Simulation summary

| compound | space group | case | theory | result |
|---|---|---|---|---|
| MgTlO6I | P312 | - | GGA-PBEsol | c44 38.39 GPa; isotropic Poisson ratio (VRH) 0.323; polycrystalline P-wave velocity 5.250 km/s; polycrystalline shear wave velocity 2.682 km/s; Debye temperature derived from elastic moduli 386.9 K |
| HZn2PO5 | P-1 | Sb substituting for Zn (site 2 of 2), 12.5% Sb | GGA-PBEsol | total spin moment per cell 1 μB; largest local magnetic moment (spin contribution) 0.338 μB |